(3 1 0) antiphase domain boundary with translation vector 1/2[1 -1 1] in OsAl with the CsCl structure by RPBE (remark: not checked against measurements) -> antiphase boundary (APB) energy 0.309 J/m2